| compound | space group | functional | remark | result |
|---|---|---|---|---|
| YCoC | P42/mmc | r2SCAN | - | size of the spin polarisation at Fermi level 0.0 % |
| FeSiTi | P$\bar{6}$2m, #189 | r2SCAN | - | size of the spin polarisation at Fermi level 29 % |
| brezinaite (Cr$_{3}$S$_{4}$) | - | r2SCAN | - | size of the spin polarisation at Fermi level 99 % |
| Ce3B2N4 | Immm | r2SCAN | the magnetic order is undecided | size of the spin polarisation at Fermi level 0.0 % |
| AlSc$_{2}$ | P6$_{3}$/mmc, #194 | r2SCAN | the magnetic order is undecided | size of the spin polarisation at Fermi level 54 %; lead of parallel spins over the best other order 2 meV per magnetic atom |